Computed values

hexafluoroacetylacetone (enol) adsorbed on bare α-quartz SiO2(0001), closed by siloxane bridges (molecular adsorption, coverage 0.70 nm⁻²) was studied in HSE06-D3//r²SCAN+rVV10 (remark: not checked against measurements), where its electronic adsorption energy ΔE_ads, exothermic negative equals -0.51 eV.